{"formula": "adsorbed Cu cluster of size n = 3 on Al(111)", "case": "most stable cluster geometry obtained, surface reaction not included", "xc": "PBEsol", "remark": "the same calculation in r2SCAN+rVV10 missed its lab check; a cluster changed between flat and heaped in this method", "energy released per atom when isolated adatoms aggregate into the cluster (positive if exothermic) [eV]": 0.40, "adatom detachment energy (one atom, final state an isolated adatom) [eV]": 0.74, "formation energy per metal atom (reference: bulk metal) [eV]": 0.52, "binding energy per atom relative to free atoms (positive = bound) [eV]": 3.55}
{"formula": "the gas-phase dissociation GaMe(OH)2⁺ → Ga(OH)2 + CH3⁺", "xc": "ωB97M-V//ωB97X-D3(BJ)", "remark": "not checked against measurements", "ΔE of dissociation at 0 K [eV]": 2.97}
{"formula": "A-La2O3", "case": "Al_La, charge +1, spin 1/2, about Cs symmetry, nucleus: Al with 4 O at 1.80 to 1.81 Å, part of the defect, 3.39 Å from the atom with the most spin", "xc": "PBEsol on HSE06 geometries", "remark": "the isotropic part lacks core polarization", "isotropic hyperfine parameter a for ²⁷Al [MHz]": -2.35, "²⁷Al anisotropic hyperfine constant b (A∥ = a + 2b) [MHz]": 0.38}
{"formula": "Si + Cr system (two neutral atoms in free space)", "case": "lowest state found, classical two-body scattering using the repulsive portion of V(R), COM collision energy", "xc": "scalar-relativistic MP2", "remark": "not checked against measurements", "diffusion cross section at 100 eV [Å²]": 3.01}
{"formula": "CH2CHCC_ads on copper (111)", "xc": "RPBE//rev-vdW-DF2", "remark": "the same calculation in rev-vdW-DF2 missed its lab check", "ΔE_form (ref. CH4(g) and H2(g)) [eV]": 7.05}
{"formula": "amorphous oxide with a metal composition of In:Ga:Zn = 1:3:2", "case": "O atom (bonded to 1 In and 3 Zn; 3.03 Å from the defect) at an O vacancy holding two H (charge 0; as two H on metals; the missing O was bonded to 2 In and 1 Ga; nearest metals In at 1.8 Å, Ga at 1.8 Å, In at 2.3 Å, Ga at 3.1 Å and Ga at 3.2 Å)", "xc": "LAK on r2SCAN geometries", "remark": "such values missed their lab check; a learned potential made the glass", "NQCC C_Q for ¹⁷O [MHz]": -2.58}
{"formula": "amorphous SiO2 film surface with an areal OH density of 4.1/nm²", "case": "reaction O-H* + HfCl4 → O-HfCl3* + HCl at a full inhibitor layer of butyltrihydroxysilane (bound by Si(nBu)(OH)3 + H* → SiC4H11O2* + H2O; 2.8 per nm²), less one molecule per cell,, A = 1.45 nm² per cell", "xc": "HSE06-D3(BJ)//r2SCAN+rVV10", "remark": "not checked against measurements; one patch of a glass that a learned potential made; the slab has a lower form; the top may be a constrained point on the way into the layer", "TS energy relative to separated reactants [eV]": -1.11, "activation energy from the adsorbed state [eV]": 0.64, "ETS(inhibited) − ETS(uninhibited), each at its best site [eV]": -0.37}
{"formula": "V_O near the SiO2/4H-SiC(11-20) interface", "case": "z = 1.7 Å into a-SiO2 (z = 0 at interface 2), bonding neighbors: 2 Si", "xc": "HISS", "remark": "one site in one model; the defect moves or rebonds away from this site; the same calculation in HSE06 missed its lab check", "defect level (+2/0) above EV of 4H-SiC [eV]": 1.39}
{"formula": "diamond cubic Si", "sg": "Fd-3m", "case": "Tc on Si's site, charge 0, spin 1/2, about D2d symmetry, nucleus: Si with 4 Si at 2.35 to 2.36 Å, 3.86 Å from the atom with the most spin, mean of 4 alike", "xc": "r2SCAN on HSE06 geometries", "integrated spin magnetization in the atom's Voronoi volume [electrons]": 0.024}
{"formula": "the gas-phase reaction Mg(acac)2 → Mg(acac) + acac", "case": "acac: acetylacetonato", "xc": "a collision-limit estimate on ωB97M(2)//PBE0-D3(BJ)", "remark": "not checked against measurements", "maximum possible log10 k∞ at 200 °C, k∞ in s⁻¹": -35.8, "maximum possible log10 k∞ at 300 °C, k∞ in s⁻¹": -25.8, "maximum possible log10 k∞ at 400 °C, k∞ in s⁻¹": -18.8}
{"formula": "amorphous oxide with a metal composition of In:Ga:Zn = 3:1:2", "case": "O atom (bonded to 4 In at 2.18 to 2.32 Å), pristine structure from quench run 2", "xc": "HSE06 on r2SCAN geometries", "remark": "such values missed their lab check; a learned potential made the glass", "NQCC C_Q for ¹⁷O [MHz]": -2.50}
{"formula": "reduced-density amorphous InGaZnO4 (ρ = 5.24 g cm⁻³)", "case": "O atom (bonded to 1 In and 3 Zn; 3.44 Å from the defect) at an O vacancy (charge 0; the missing O was bonded to 2 Ga and 1 Zn; nearest metals Zn at 1.4 Å, Ga at 1.7 Å, Ga at 2.8 Å, Ga at 3.6 Å and In at 3.7 Å)", "xc": "r2SCAN", "remark": "such values missed their lab check; a learned potential made the glass", "NQCC C_Q for ¹⁷O [MHz]": 1.73, "asymmetry parameter η of the electric field gradient tensor": 0.61}
{"formula": "Ta5N6", "sg": "P63/mcm, No. 193", "case": "r²SCAN geometry", "xc": "PBEsol + Boltzmann transport with a constant mean free path", "remark": "not checked against measurements", "transverse orbital magnetoresistance Δρ/ρ at Bλ = 100 T nm (averaged over three axes) [%]": 2.1, "transverse orbital magnetoresistance Δρ/ρ at Bλ = 1000 T nm (averaged over three axes) [%]": 36, "orbital Δρ∥/ρ0 averaged over three axes at Bℓ = 100 T·nm [%]": 0.94, "orbital Δρ∥/ρ0 averaged over three axes at Bℓ = 1000 T·nm [%]": 15}
{"formula": "the aqueous equilibrium [Cu(H2O)4]⁺ + C3H6NO2⁻ ⇌ [Cu(C3H6NO2)(H2O)] + 3 H2O", "case": "ligand, in any protonation state: L-alaninate", "xc": "PBE0-D3(BJ)/SMD//B3LYP-D4 with no outer waters", "remark": "the same calculation in ωB97M-V/SMD missed its lab check; the method's mean absolute error on like measurements is 8.8 log units", "log K for binding at 25 °C": 13.1}
{"formula": "Ta2B", "sg": "I4/mcm, No. 140", "case": "r²SCAN geometry", "xc": "PBEsol + Boltzmann transport with a constant mean free path", "remark": "the same calculation in r2SCAN missed its lab check; the lattice has imaginary phonons at 295 K in one or more functionals; so anisotropic that a polycrystal's value can lie far from the mean", "ordinary Hall coefficient R0 at 295 K in a weak field parallel to a (negative for electron-like carriers) [×10⁻¹⁰ m³/C]": -1.60, "low-field ordinary Hall coefficient RH at 295 K for B ∥ c [×10⁻¹⁰ m³/C]": -0.132, "directionally averaged low-field Hall coefficient R0 at T = 295 K [×10⁻¹⁰ m³/C]": -1.11}
{"formula": "WCl5_ads on tungsten (110)", "xc": "r2SCAN+rVV10//rev-vdW-DF2", "remark": "the same calculation in rev-vdW-DF2 missed its lab check on binding energies; some starts fell apart, so it may be short-lived", "harmonic ΔG_ads at 200 °C, 10 Pa [eV]": -4.69, "harmonic ΔG_ads at 300 °C, 10 Pa [eV]": -4.41, "harmonic ΔG_ads at 400 °C, 10 Pa [eV]": -4.12}